anti-PbCl2-type Cs2Se by DFT (PBEsol) -> theoretical widest gap near the Fermi level 1.796 eV, theoretical gap between filled and empty levels 1.796 eV
TiSi4C5 (R3m), substitutional nitrogen impurity at the carbon site (N_C) (site 4 of 5), N doping level: 6.67% by mBJ (remark: doubtful) -> theoretical widest gap near the Fermi level 1.318 eV